First-principles data

tritin tetraoxide (Sn3O4) (space group P21/c), +3% biaxial strain in the (100) plane, other dimensions held / r²SCAN+rVV10 / mean distance to the nearest neighbour 2.082 Å / shortest distance from Sn to its first shell of neighbours 2.064 Å / longest distance from Sn to its first shell of neighbours 2.137 Å